DFT results

Crystal  Symmetry  Case  Theory  Remark  E$_{vac}$ − E$_{CBM}$ (semilocal DFT) [eV]  Ionization energy (IE) calculated with a semilocal XC functional [eV]
AgGa$_5$Te$_8$(001) surface  P$\bar{4}$2m, tetragonal  -  r2SCAN+rVV10  -  4.24  4.79
GeSi11C12  P31m  (11-20) surface  r2SCAN+rVV10  -  3.18  5.79
Sn(BF$_4$)$_2$(110) surface  C2/m, monoclinic  -  r2SCAN+rVV10  about 0.3 eV less on a face of like energy; the crystal distorts in a learned potential  3.76  9.09
BiSb$_3$Te$_6$(0001) surface  R$\bar{3}$m, rhombohedral  -  r2SCAN+rVV10  -  4.42  4.84
Cd$_2$Si$_2$SbAs$_3$(100) surface  Pc, monoclinic  -  r2SCAN+rVV10  -  3.99  5.05
In2Ru2O7  Fd-3m  (110) surface  r2SCAN+rVV10  a learned potential puts a cut that couldn't be used 0.33 J/m² lower; the crystal distorts in a learned potential  5.09  5.32
La4Y2O9  C2/m  (20-1) surface  r²SCAN  about 0.5 eV less on a face of like energy  1.52  5.88
Cs2Rb2BaSrTh2O8  Pma2  (100) surface  r²SCAN  -  -2.10  1.70
LiBaAl$_3$N$_4$(01$\bar{1}$) surface  P$\bar{1}$, triclinic  -  r²SCAN  about 1.3 eV more on a face of like energy  -0.38  2.61
V2W3O14  Pmmn  (001) surface  r2SCAN+rVV10  -  6.87  8.15
Bi$_4$O$_7$(110) surface  P$\bar{1}$, triclinic  -  r2SCAN+rVV10  -  3.40  4.90
HgCdZn(SH)S$_2$Cl(11$\bar{2}$0) surface  P3m1, trigonal  -  r2SCAN+rVV10  -  4.63  5.86
NaAgSc$_2$O$_4$(10$\bar{1}$) surface  P2/m, monoclinic  -  r2SCAN+rVV10  from the mean of two faces 0.7 eV apart  1.83  4.44
Ba3H2Si2O6  P-3m1  (0001) surface  r2SCAN+rVV10  a learned potential puts a cut that couldn't be used 0.12 J/m² lower; the crystal distorts in a learned potential  -0.70  4.00
BiO(NO3)  P21/m  (001) surface  r2SCAN+rVV10  about 1.0 eV more on a face of like energy  3.94  6.94
RbPO$_3$(010) surface  Cmcm, orthorhombic  -  r2SCAN+rVV10  a learned potential puts a cut that couldn't be used 0.12 J/m² lower; the crystal distorts in a learned potential  1.26  6.51